Compound; Symmetry; Functional; Remark; Electron effective mass [m_e]
BiAsSe3; R3m, rhombohedral; rVV10; doubtful: the gap is so narrow that the bands may be inverted; 0.39
CsBi2F7; Cmmm; r²SCAN+D4; doubtful; 0.59
NaSrP; F-43m; TM; -; 0.22
AgHg2LuSe2S2; Cm, monoclinic; r2SCAN meta-GGA; -; 0.11
In2Ga2AlP5; Imm2, orthorhombic; r²SCAN+D3(BJ)-ATM; doubtful; 0.38
In2Ga3AlP6; P3m1, trigonal; DFT (PBEsol); -; 0.17
InCdBiBr5Cl; P1, triclinic; DFT (PBEsol); -; 0.91
InSb2O4Br; P4/mmm, tetragonal; DFT (PBEsol); -; 0.23
zinc carbodiimide (ZnCN2); R-3m, rhombohedral; SCAN+rVV10; -; 0.67
BaBi2O4; R-3m, rhombohedral; r²SCAN+D3(BJ); -; 1.78
KRbMg2Ag2Te4; C222, orthorhombic; r2SCAN meta-GGA; -; 0.19
CSi9; I-4, tetragonal; TASK; -; 0.26
Mg4SSe2Te; Pmm2; DFT (PBEsol); -; 0.21
ordered AlAs0.4Sb0.6; R3m, rhombohedral; DFT (PBEsol); -; 0.10
GePtO4; I41md, tetragonal; SG4; -; 0.44
ZrPtO4; I41md, tetragonal; vdW-DF-C09; -; 1.05